Calculated properties

Formula	Case	Theory	Remark	Result
amorphous SiO2 with 4.1 OH per nm²	reaction O-H* + Ge2H6 → O-GeH3* + GeH4, 1.45 nm² cell, gas at 10 Pa	transition-state theory on r²SCAN+rVV10	this method missed its lab check on sticking probabilities; one patch of a glass that a learned potential made; the slab has a lower form; with estimated vibrations	lg(r_net / s⁻¹) per site, competing pathways excluded, T = 150 °C -19.1; lg(r_net / s⁻¹) per site, competing pathways excluded, T = 250 °C -15.4; lg(r_net / s⁻¹) per site, competing pathways excluded, T = 350 °C -12.9; lg(r_net / s⁻¹) per site, competing pathways excluded, T = 450 °C -11.1
amorphous Si3N4 with 4.3 NH2 and 4.3 NH per nm²	reaction [CHO2]* + Hf(NMe2)4 → NMe2* + [CHO2]Hf(NMe2)3 (Hf(NMe2)4 = tetrakis(dimethylamido)hafnium) at a full inhibitor layer of HCOOH (bound by HCOOH + NH2* → CHO2* + NH3; 4.3 per nm²), 1.16 nm² cell, gas at 10 Pa	transition-state theory on optB88-vdW//r²SCAN+rVV10	not checked against measurements; an unconfirmed saddle; its edge-sharing tetrahedra may be unusually reactive; one patch of a glass that a learned potential made; other bonds change too; the slab has a lower form; with estimated vibrations	lg(r_net / s⁻¹) per site, competing pathways excluded, T = 150 °C -1.8; lg(r_net / s⁻¹) per site, competing pathways excluded, T = 250 °C -2.4; lg(r_net / s⁻¹) per site, competing pathways excluded, T = 350 °C -2.9